[r²SCAN+rVV10] amorphous GaF₃, reaction Ga(acac)2* + F* + Sn(acac)2(g) → Ga(acac)3* + SnF(acac)(g) at a top Ga atom (originally bonded to 5 F), 1.39 nm² cell (remark: not checked against measurements; a state may be metastable; crowded by its periodic images; one site of one small amorphous model): reaction energy of the ligand's uptake = -0.01 eV